{"compound": "Sr2Au4Sn3Sb", "space_group": "P-4m2", "method": "r²SCAN", "unscreened plasma energy of free electrons [eV]": 4.41, "least unscreened plasma energy over polarisations [eV]": 3.31, "lowest plasmon [eV]": 11.65, "plasmonic quality −ε1/ε2 at 633 nm": 0.36, "sunlight absorbed by an opaque piece [%]": 38, "daylight through a 10 nm film [%]": 35}
{"compound": "La2IrGe3", "space_group": "P6/mmm", "method": "r²SCAN", "computed band gap with spin-orbit coupling [eV]": 0.00}